Calculated properties

trigonal LiBaInCl6 (P312), neutral O interstitial (O_i), 27-atom cell, μi = μi(pure element) by WC (remark: doubtful: it includes the strain energy of another functional's geometry) => defect formation energy 0.63 eV
orthorhombic Sr2Au2Bi (Cmmm) by HSE06 hybrid DFT => computed band gap 0.00 eV
rhombohedral CuInS2(11-20) surface (R3m), 3.9 Å thick film by r2SCAN+D4 => computed band gap 1.77 eV; vs experiment: bulk CuInS2 (chalcopyrite, I-42d): band gap = 1.5 eV (298 K)
orthorhombic Sc5Co2As (Fmmm), neutral missing Sc atom (VSc) (9-fold site), 32-atom host supercell by HSE06 hybrid DFT => density of states within about 0.4 eV of the Fermi level 0.598 states/eV per atom
Pt2B (P63/mmc), Te substituting for B, 1 in 8 by vdW-DF2 => density of states within about 0.4 eV of the Fermi level 0.466 states/eV per atom
Ga4N3P, (11-20) film, about 8 Å thick (on the ordered crystal's own axes) by r2SCAN meta-GGA => electron affinity 4.24 eV
rhombohedral HfCoNiSi3 (R3m), neutral Co self-interstitial (Co_i), 24-atom cell, μi = μi(pure element) by HSE06 hybrid DFT (remark: doubtful: it includes the strain energy of another functional's geometry) => defect formation energy -0.53 eV
2H-YCuO2 (P6_3/mmc), substitutional In on the Cu site (InCu), substituted fraction x = 1/8 by r2SCAN meta-GGA => substitution energy 0.57 eV
hexagonal LiBaP(11-20) surface (P6_3/mmc), 6.7 Å thick film by r2SCAN meta-GGA => electron affinity 2.46 eV
trigonal Ag2Cu (P3m1), substitutional Pt on the Ag site (PtAg) (site 6 of 6), substituted fraction x = 1/24 by DFT-LDA => density of states within about 0.4 eV of the Fermi level 0.280 states/eV per atom
CdO, (110) film, about 11 Å thick by HSE03 => computed band gap 1.07 eV
tetragonal Li2CdSiS4 (I-4) by DFT (PBEsol) => volume 20.4 Å³/atom
IrNiO4, (001) film, about 10 Å thick (on the ordered crystal's own axes), with S for the outermost O by r2SCAN meta-GGA (remark: doubtful: the cells may be in different spin or electronic states, so their differences needn't come from the stated change) => density of states within about 0.2 eV of the Fermi level 0.561 states/eV per atom
Ca5InGa2 (Fmmm), neutral Ca vacancy (14-fold site), 32-atom cell, from the pure elements by DFT-LDA (remark: doubtful: it includes the strain energy of another functional's geometry) => defect formation energy 1.67 eV
MgZn2SSe2 (Imm2), Cl substituting for Se (next to 4 Zn), 1 in 10 by r2SCAN meta-GGA => computed widest gap near the Fermi level 2.324 eV, computed gap between filled and empty levels 0.000 eV
triclinic Rb4CuSi2O7 (P-1), substitutional S on the O site (SO) (site 3 of 4), substituted fraction x = 1/14 by PBEsol+SOC => net spin moment of the cell 1.997 μB, largest spin moment on one atom 0.522 μB, largest orbital moment on one atom, in size 0.044 μB